Computed values

formula & symmetry & method & result \\
\hline
Al2O3 & C2/m & r2SCAN & average on-site force constant of Al 374 N/m; average on-site force constant of O 303 N/m \\
Mg8Mn3O11 & R-3m & r2SCAN+U & average on-site force constant of Mg 180 N/m; average on-site force constant of Mn 149 N/m; average on-site force constant of O 177 N/m \\
ZnMnTe2 & R3m & r2SCAN+rVV10 & average on-site force constant of Zn 81 N/m; average on-site force constant of Mn 98 N/m; average on-site force constant of Te 112 N/m \\
Rb8Ga5H15 & Fd-3 & r2SCAN & average on-site force constant of Rb 24 N/m; average on-site force constant of Ga 201 N/m; average on-site force constant of H 57 N/m \\
Hf2Al & I4/mcm & r2SCAN & average on-site force constant of Hf 127 N/m; average on-site force constant of Al 147 N/m \\
Sr3Al2As4 & C2/c & r2SCAN+rVV10 & average on-site force constant of Sr 70 N/m; average on-site force constant of Al 135 N/m; average on-site force constant of As 117 N/m \\
Mn2GaCr3Se8 & R-3m & r2SCAN & average on-site force constant of Mn 103 N/m; average on-site force constant of Ga 90 N/m; average on-site force constant of Cr 165 N/m; average on-site force constant of Se 126 N/m \\
zircon-type SmAsO4 & - & r2SCAN & average on-site force constant of Sm 236 N/m; average on-site force constant of As 797 N/m; average on-site force constant of O 263 N/m \\
smirnite (Bi2O2(TeO3)) & - & r2SCAN+rVV10 & average on-site force constant of Bi 202 N/m; average on-site force constant of Te 496 N/m; average on-site force constant of O 171 N/m \\
Cu4PtO5 & P2/m & r2SCAN & average on-site force constant of Cu 222 N/m; average on-site force constant of Pt 416 N/m; average on-site force constant of O 224 N/m \\
AgCrTeF2 & P4/mmm & r2SCAN & average on-site force constant of Ag 76 N/m; average on-site force constant of Cr 222 N/m; average on-site force constant of Te 91 N/m; average on-site force constant of F 100 N/m \\
Nb3Te2 & I4/mmm & r2SCAN+rVV10 & average on-site force constant of Nb 173 N/m; average on-site force constant of Te 118 N/m \\